According to MACE-MPA-0 (machine-learned potential), Ta_Hf[0] in hafnium tantalum carbide (Hf2Ta2C3) (P-1, #2) (35-atom supercell, referenced to the pure elements) has a defect formation energy of 0.67 eV.

According to rMS-RPBEl, a neutral N vacancy (next to 1 Al, 3 In and 2 Sc) in ScInAlN3 (P2/m) (48-atom cell, from the pure elements) (remark: doubtful: it includes the strain energy of another functional's geometry) has a defect formation energy of 2.13 eV.

According to PBEsol, O_i[0] in Ca-Ag-Ga-Al compound Ca2Ag3Ga4Al (P-4m2, #115) (30-atom supercell, referenced to the pure elements) has a defect formation energy of -3.07 eV.

At the r2SCAN level, v_Ge[0] (site 2 of 3) in lanthanum platinum silver germanide (La2Pt3AgGe4) (P-4m2, #115) (30-atom supercell, referenced to the pure elements) shows a defect formation energy of 1.44 eV.

According to LDA, a neutral Ir vacancy in CaTiIr2Ge (I-4m2) (25-atom cell, from the pure elements) (remark: doubtful: it includes the strain energy of another functional's geometry) has a defect formation energy of 2.41 eV.

At the HSE06+D3(BJ) level, v_Se[0] (site 2 of 5) in In7GaSe5S3 (P3m1, #156) (48-atom supercell, referenced to the pure elements) (remark: doubtful: it includes the strain energy of another functional's geometry) shows a defect formation energy of 2.62 eV.

At the HSE06 level, v_Y[0] in sodium yttrium scandium selenide (Na2YScSe4) (P2/m, #10) (32-atom supercell, referenced to the pure elements) (remark: doubtful: it includes the strain energy of another functional's geometry) shows a defect formation energy of 9.48 eV.

According to PET-OMat-S (machine-learned potential), v_Ni[0] (site 5 of 5) in Fe-Pt-Ni compound Fe3PtNi8 (P2/m, #10) (24-atom supercell, referenced to the pure elements) has a defect formation energy of 1.64 eV.